According to r2SCAN, for the best-conducting or the mean polarisation, InSn (space group I41md) has a first plasmon energy Ep (best-conducting or mean polarisation) of 12.27 eV. At the r2SCAN+rVV10, for the best-conducting or the mean polarisation level, tetragonal Mg2Pd2GeTe (space group P-4m2, No. 115) shows a first plasmon energy Ep (best-conducting or mean polarisation) of 2.24 eV. According to r2SCAN, for the best-conducting or the mean polarisation, cubic Sr2AlIrO6 (space group Fm-3m, No. 225) has a first plasmon energy Ep (best-conducting or mean polarisation) of 1.49 eV. At the r2SCAN, for the best-conducting or the mean polarisation level, rock-salt ThN (wavelength: 633, thickness: 10) shows a first plasmon energy Ep (best-conducting or mean polarisation) of 2.72 eV and an interband onset energy (interband ε₂ = 1, best-conducting or average polarisation) of 1.28 eV.